First-principles data

Mn₇WO₁₂ (Im3̄, no. 204) was studied in r²SCAN, where its largest atomic moment equals 3.43 μB, its magnetisation equals 1.79 T, its size of the spin polarisation at Fermi level equals 100 % and its lead of parallel spins over the best other order equals 14 meV per magnetic atom.
Within r²SCAN, WB₅ (P6̄m2, no. 187) is found to have a density of 8.02 g/cm³, a cohesive energy of 6.66 eV/atom and a states at Fermi level of 0.166 per eV per atom.
Within r²SCAN, NaMn₂HO₂ (Cmc2₁, no. 36) is found to have a formation energy of -1.36 eV/atom.
Within r²SCAN, Ag₃F₈ (P1̄, no. 2) is found to have a density of 5.08 g/cm³, an energy above competing phases of 11 meV/atom and a cohesive energy of 2.63 eV/atom.